Calculated properties

Hf3V8W in P3m1; r2SCAN meta-GGA; calculated band gap 0.00 eV